We ran optB88-vdW on a neutral vacancy on the Zn sublattice (VZn) (8-fold site) in hexagonal Mg6SrZn4 in P-6m2, no. 187 (33-atom simulation cell, with respect to the elemental phases) (remark: doubtful: it includes the strain energy of another functional's geometry) and found that its E_form is 1.10 eV.
We ran LDA on neutral interstitial H (H(i)) in cubic Cu5La in F-43m, no. 216 (24-atom supercell, La-rich conditions) (remark: doubtful: it includes the strain energy of another functional's geometry) and found that its E_form is -0.45 eV.
When a neutral vacancy on the N sublattice (VN) (next to 6 Hf) in rhombohedral C2Hf3N3Ti2 in R-3m, no. 166 (40-atom simulation cell, with respect to the elemental phases) is calculated with PET-MAD-S 1.6 (machine-learned potential), the E_form is 3.37 eV.
We ran GGA-PBEsol on a neutral vacancy on the O sublattice (VO) in monoclinic Ag2LaO4 in C2/c, no. 15 (28-atom simulation cell, with respect to the elemental phases) and found that its E_form is 1.07 eV.
When a neutral Ge-on-Si antisite in HfGe3Si2N8 in C2/m (28-atom cell, from the pure elements) is calculated with SevenNet-l3i5+D3(BJ) (machine-learned potential), the E_form is 2.34 eV.
When a neutral Tl interstitial (Tl(i)) in rhombohedral BiCl6Li2Tl in R-3, no. 148 (30-atom simulation cell, with respect to the elemental phases) is calculated with PET-OMat-S (machine-learned potential), the E_form is 0.36 eV.
We ran GGA-PBEsol on a neutral vacancy on the W sublattice (VW) (site 2 of 2) in trigonal ordered Ta0.5Nb0.5WCo6 in P3m1, no. 156 (48-atom simulation cell, with respect to the elemental phases) (remark: doubtful: the cells may be in different spin or electronic states, so their differences needn't come from the stated change) and found that its E_form is 4.50 eV.
When a neutral Fe-on-Zr antisite (FeZr) in trigonal Al3FeSi2Zr3 in P31m, no. 157 (27-atom simulation cell, with respect to the elemental phases) is calculated with LAK (remark: doubtful: it includes the strain energy of another functional's geometry), the E_form is 1.91 eV.
When a neutral N interstitial in YSiO in R-3m (24-atom cell, from the pure elements) is calculated with MS2 (remark: doubtful: it includes the strain energy of another functional's geometry), the E_form is 0.92 eV.
When neutral interstitial H (H(i)) in orthorhombic SiSr2 in Pnma, no. 62 (24-atom supercell, Sr-rich conditions) is calculated with PET-OMat-S (machine-learned potential), the E_form is 0.07 eV.
When a neutral N vacancy (next to 3 Hf and 3 Ti) in Ti5Hf2C2N5 in P-1 (28-atom cell, from the pure elements) is calculated with LDA (remark: doubtful: it includes the strain energy of another functional's geometry), the E_form is 3.59 eV.
When a neutral vacancy on the C sublattice (VC) (site 4 of 4) in trigonal Al2C4Ti3W3 in P3m1, no. 156 (48-atom simulation cell, with respect to the elemental phases) is calculated with GGA-PBEsol, the E_form is 2.15 eV.
When a neutral vacancy on the Ni sublattice (VNi) (site 1 of 2) in tetragonal Al5NbNi4 in P4/mmm, no. 123 (40-atom simulation cell, with respect to the elemental phases) is calculated with BEEF-vdW (remark: doubtful: it includes the strain energy of another functional's geometry), the E_form is 1.16 eV.
We ran MACE-MPA-0 (machine-learned potential) on a neutral vacancy on the Zr sublattice (VZr) in tetragonal ordered Zr0.2Ti0.8Fe in P4/mmm, no. 123 (40-atom simulation cell, with respect to the elemental phases) and found that its E_form is 2.85 eV.
When a neutral Al-on-Pt antisite (AlPt) (next to 8 Pt and 4 Ta) in tetragonal AlPt6Ta in P4/mmm, no. 123 (32-atom simulation cell, with respect to the elemental phases) is calculated with r²SCAN, the E_form is 0.48 eV.
We ran GGA-PBEsol on a neutral vacancy on the N sublattice (VN) (next to 3 Ga and 3 In) in rhombohedral ordered In0.75Ga0.25N in R-3m, no. 166 (32-atom simulation cell, with respect to the elemental phases) (remark: doubtful) and found that its E_form is 1.25 eV.
We ran N12 on a neutral Cu-on-Y antisite (CuY) in tetragonal Cu4P2Y in P42/mnm, no. 136 (28-atom simulation cell, with respect to the elemental phases) (remark: doubtful: it includes the strain energy of another functional's geometry) and found that its E_form is 4.20 eV.
When a neutral vacancy on the Nb sublattice (VNb) (site 3 of 3) in orthorhombic Ir7Nb5 in Pmm2, no. 25 (24-atom supercell, Ir-rich conditions) is calculated with MS0 (remark: doubtful: it includes the strain energy of another functional's geometry), the E_form is 2.52 eV.
When a neutral Ga-on-Se antisite (site 2 of 3) in Ga8TeSe3S4 in Pm (32-atom cell, from the pure elements) is calculated with r²SCAN+D4, the E_form is 3.29 eV.
When a neutral C vacancy (site 2 of 2) in Hf6C3N2O in P-1 (36-atom cell, from the pure elements) is calculated with GGA-PBEsol, the E_form is 2.40 eV.
We ran MS-PBEl on a neutral vanadium-on-Ag antisite (site 1 of 2) in tetragonal Ag3Pd12V in P4/mmm, no. 123 (32-atom simulation cell, with respect to the elemental phases) (remark: doubtful: it includes the strain energy of another functional's geometry) and found that its E_form is -1.28 eV.
We ran PET-OMat-S (machine-learned potential) on a neutral As-on-Co antisite (AsCo) (12-fold site) in tetragonal AsCo5Cr in P4/mmm, no. 123 (28-atom simulation cell, with respect to the elemental phases) and found that its E_form is 0.08 eV.
When a neutral B-on-Mn antisite in SrB2MnO6 in R-3 (40-atom cell, from the pure elements) is calculated with r²SCAN+rVV10 (remark: doubtful: it includes the strain energy of another functional's geometry), the E_form is 3.17 eV.
We ran WC on a neutral vacancy on the Cd sublattice (VCd) (next to 2 S and 2 Te) in tetragonal ordered CdS0.25Te0.75 in P-4m2, no. 115 (32-atom simulation cell, with respect to the elemental phases) (remark: doubtful: it includes the strain energy of another functional's geometry) and found that its E_form is 2.93 eV.
We ran r²SCAN+SOC on a neutral vacancy on the Cu sublattice (VCu) in tetragonal CuPd2Sn in P4/mmm, no. 123 (32-atom simulation cell, with respect to the elemental phases) and found that its E_form is 0.33 eV.
We ran AM05 on a neutral Pd-on-Ni antisite (PdNi) (next to 10 Ni and 2 Pt) in monoclinic Ni3PdPt in C2/m, no. 12 (30-atom simulation cell, with respect to the elemental phases) (remark: doubtful: it includes the strain energy of another functional's geometry) and found that its E_form is 0.00 eV.
We ran LDA on a neutral Zn-on-Hg antisite (ZnHg) (site 1 of 2) in triclinic ordered Hg0.5Zn0.5Se in P1, no. 1 (32-atom simulation cell, with respect to the elemental phases) (remark: doubtful: it includes the strain energy of another functional's geometry) and found that its E_form is -0.67 eV.
We ran r²SCAN on a neutral vacancy on the Ga sublattice (VGa) (site 3 of 4) in orthorhombic ordered GaP0.125As0.875 in Cmm2, no. 35 (32-atom simulation cell, with respect to the elemental phases) and found that its E_form is 4.07 eV.
When a neutral vacancy on the Ti sublattice (VTi) (site 1 of 2) in rhombohedral InS6Ti3 in R-3, no. 148 (40-atom simulation cell, with respect to the elemental phases) is calculated with r²SCAN+D3(BJ) (remark: doubtful: it relaxed to a cell whose proportions differ from the given one's by over 8%), the E_form is 4.60 eV.
We ran GGA-PBEsol on a neutral vacancy on the N sublattice (VN) (next to 3 Mg, 1 Ti and 2 Zr) in monoclinic ordered MgZr0.5Ti0.5N2 in P2/m, no. 10 (48-atom simulation cell, with respect to the elemental phases) and found that its E_form is 3.00 eV.
When a neutral vacancy on the N sublattice (VN) (next to 2 Ti and 4 Zr) in monoclinic ordered Hf0.375Zr0.375Ti0.25N in Cm, no. 8 (48-atom simulation cell, with respect to the elemental phases) is calculated with HSE (remark: doubtful: it includes the strain energy of another functional's geometry), the E_form is 3.06 eV.
When a neutral vacancy on the Mn sublattice (VMn) in tetragonal CrMnNb2 in P4/mmm, no. 123 (32-atom simulation cell, with respect to the elemental phases) is calculated with MACE-MPA-0 (machine-learned potential), the E_form is 2.20 eV.